monoclinic ordered SnSe$_{0.75}$S$_{0.25}$ [C2, #5]
functional: SCAN+rVV10
formation energy per atom: -0.23 eV per atom

monoclinic IrSbSe [P2$_{1}$/c, #14]
functional: SCAN
remark: doubtful: it includes the strain energy of another functional's geometry
formation energy per atom: -0.50 eV per atom

Pt2PbSn [Fdd2]
functional: r²SCAN
formation energy per atom: -0.46 eV per atom

rhombohedral Pd$_{3}$CoIr$_{4}$Sr$_{8}$ [R3m, #160]
functional: SevenNet-0 (machine-learned potential)
formation energy per atom: -0.24 eV per atom

monoclinic SnNbHf$_{2}$S$_{8}$ [P2/m, #10]
functional: optB88-vdW
remark: doubtful: it includes the strain energy of another functional's geometry
formation energy per atom: -1.29 eV per atom

TaP [P-6m2]
functional: r²SCAN
formation energy per atom: -1.01 eV per atom

tetragonal Ni$_{4}$Co$_{4}$Fe [I4/mmm, #139]
functional: r²SCAN
remark: doubtful: it includes the strain energy of another functional's geometry
formation energy per atom: -0.02 eV per atom

rhombohedral bismuth cobaltite [R3m, #160]
functional: MS-B86bl
remark: doubtful: it includes the strain energy of another functional's geometry
formation energy per atom: -0.92 eV per atom